Formula & Symmetry & Method & E_f [eV per atom] \\
\hline
Ta2Te3 & R-3m, rhombohedral & r2SCAN+rVV10 & -0.19 \\
HfNb2C2 & P-3m1, trigonal & r2SCAN & -0.70 \\
Pd3Au3Hg2Cd5 & C2/m, monoclinic & r2SCAN & -0.26 \\
Ir2Ga2Ge & Pbcn, orthorhombic & r2SCAN & -0.43 \\
Co2Si3Te3 & R-3, rhombohedral & r2SCAN+rVV10 & -0.14 \\
Ni(HCO3)2 & Pbca, orthorhombic & r2SCAN+U & -1.34 \\
KNaSi2 & I41/acd, tetragonal & r2SCAN & -0.04 \\
NiScO3 & P21/c, monoclinic & r2SCAN & -2.45 \\
HgW2S4 & R32 & r2SCAN+rVV10 & -0.75 \\
Ba6Al2TeO12 & Fmmm, orthorhombic & r2SCAN+rVV10 & -2.86 \\
Ni3MnO4 & I4/mmm, tetragonal & r2SCANh & -1.60 \\
SrBe3O4 & P6322, hexagonal & r2SCAN & -2.99 \\